Task: estimate the PBEsol on rescaled r2SCAN geometries result for S bound to the O vacancy in ruthenia (RuO$_{2}$) [P4$_{2}$/mnm] (remark: not checked against measurements; run without spin, though r2SCAN would give the crystal moments).
Answer: log10 of the vacancy concentration per host atom required to trap 50% of the S at 100 °C -66.3, log10 of the vacancy concentration per host atom required to trap 50% of the S at 400 °C -37.0 and log10 of the vacancy concentration per host atom required to trap 50% of the S at 800 °C -23.3